Simulation summary

Calculations on BiNiZr (space group F4̄3m) with DFT (r2SCAN) yield a N(E_F) including spin-orbit coupling of 0.62 per eV per atom.
With DFT (r2SCAN), we obtain for Co₁₂Mg₂P₇ (space group P6̄) a L* of 78, an a* value of 2, a CIELAB b* of 5 and a CIELAB chroma C* of 5.
With DFT (r2SCAN), we obtain for InNi₂Zr₂ (space group P4/mbm) a bulk modulus B_0 of 139 GPa.
With DFT (r2SCAN), we obtain for RhSr₅ (space group Pnma) a net magnetization of 0.04 μB/atom.
Calculations on Ir₂LaP (space group Cmcm) with DFT (r2SCAN) yield a L* of 76, an a* value of 0.00, a CIELAB b* of 1 and a CIELAB chroma C* of 1.
With DFT (r2SCAN), we obtain for LaNbPO (space group P4/nmm) a bulk modulus B_0 of 100 GPa.
Calculations on RbNiRhS3 (space group P21/m) with DFT (r2SCAN) yield an effective hole mass parallel to b of 0.72 m_e and a [101] hole mass of 4.3 m_e.
Calculations on CaAgCoCl5 (space group C2/c) with r²SCAN+U+rVV10 yield a convex hull distance ΔE_hull of 81 meV per atom and a mass per unit volume of 3.10 g/cc.